First-principles data

In dangling bond (back-bonded to two P and one O) near the Al2O3/In-terminated InP(001) interface, 0.4 Å into the InP from interface 2, the lower cation-terminated (001) face of InP against Al2O3, total charge 0, reaction: In• + HCl → In-Cl + H by RPBE + transition-state theory with a kT/h prefactor (remark: one path at one site in one model; the released atom ends up bonded, not free; may include a change elsewhere in the stack; not checked against measurements) -> log10 k_f (k_f in s⁻¹, ZPE-corrected) at 125 °C 10.9, log10 k_f (k_f in s⁻¹, ZPE-corrected) at 400 °C 12.0, log10 k_−1 (k_−1 in s⁻¹, reverse step, ZPE-corrected) at 125 °C -3.9, log10 k_−1 (k_−1 in s⁻¹, reverse step, ZPE-corrected) at 400 °C 3.2
fluorinated α-Al2O3(0001), θ(F) = 10.2 nm⁻², ligand transfer F* + SiCl(CH3)3 → Cl* + SiF(CH3)3, which hands Cl to a top Al atom (originally bonded to 2 O and 2 F), 1.37 nm² cell by transition-state theory on RPBE//r2SCAN+rVV10 (remark: r2SCAN+rVV10 missed its lab check on barriers; the starting site has a lower form) -> log10 of the pseudo-first-order rate constant in s⁻¹ per free site, from the gas at 1 Torr and 150 °C -8.2, log10 of the pseudo-first-order rate constant in s⁻¹ per free site, from the gas at 1 Torr and 250 °C -6.5, log10 of the pseudo-first-order rate constant in s⁻¹ per free site, from the gas at 1 Torr and 350 °C -5.4
rhombohedral LiNbO3 (R3c), rhodium replacing niobium by DD-RSH-CAM (remark: less sure for a partly filled d or f shell; a charge may not be stable) -> (2+/+) double donor level above the valence band 1.82 eV, (2+/+) double donor level below the conduction band 4.37 eV
boundary diffusion of Mg along the Σ5 (001) TGB in face-centered cubic Al by RPBE (remark: the same calculation in r2SCAN missed its lab check) -> Mg_Al–V_Al pair migration barrier along [310] 0.47 eV, Mg_Al–V_Al pair migration barrier along [-130] 0.50 eV, migration activation energy E_m of interstitial(cy) Mg parallel to [310] 0.68 eV, migration activation energy E_m of interstitial(cy) Mg parallel to [-130] 0.68 eV
gaseous ZrCl2(OMe), name: dichloro(methoxo)zirconium by binary-encounter-Bethe (BEB) theory on G0W0 levels//ωB97X-D3(BJ) (remark: not checked against measurements) -> 8 eV total electron ionisation (EI) cross-section 0.0793 Å², 10 eV total electron ionisation (EI) cross-section 0.365 Å², 12 eV total electron ionisation (EI) cross-section 0.720 Å², 15 eV total electron ionisation (EI) cross-section 3.00 Å², 20 eV total electron ionisation (EI) cross-section 6.75 Å², 30 eV total electron ionisation (EI) cross-section 11.7 Å²
zinc-blende GaAs (F-43m), N on As's site next to S on As's site, charge +1 by r²SCAN -> QTAIM charge of a single Ga atom 1.3 Å away from the defect centre 0.95 e, ⟨q_Bader⟩ over 2 Ga atoms at 2.9 Å from the defect centre 0.87 e, ⟨q_Bader⟩ over 2 Ga atoms at 3.2 Å from the defect centre 0.75 e, ⟨q_Bader⟩ over 2 As atoms at 3.3 Å from the defect centre -0.67 e, ⟨q_Bader⟩ over 2 As atoms at 3.4 Å from the defect centre -0.66 e, QTAIM charge of a single Ga atom 3.9 Å away from the defect centre 0.85 e
diamond cubic Si, zinc-silicon pair (Zn_Si–Si_i), net spin 1 μB at charge +1 and 0 μB at charge 0 by r²SCAN (remark: it has rearranged away from the named sites; such values missed their lab check) -> reorganization energy in charge state +1, from the optimized geometry of charge state 0 0.01 eV, Huang–Rhys factor S for relaxation in charge state +1 from the geometry of charge state 0 0.27, effective phonon energy ħΩ in charge state +1, along the +1/0 configuration coordinate 35 meV, reorganization energy in charge state 0, from the optimized geometry of charge state +1 0.01 eV, Huang–Rhys factor S for relaxation in charge state 0 from the geometry of charge state +1 0.27, effective phonon energy ħΩ in charge state 0, along the +1/0 configuration coordinate 34 meV
antipolar o-Hf0.5Zr0.5O2 (Pbca) doped with 12.5 cat.% Gd and with F on 6.25% of the anion sites, stress-free, one quasi-random Hf14Zr14Gd4O60F4 cell by HSE06 on r2SCAN+rVV10 geometries (remark: not checked against measurements) -> ΔE relative to the polar Pca2_1 phase -7.1 meV per formula unit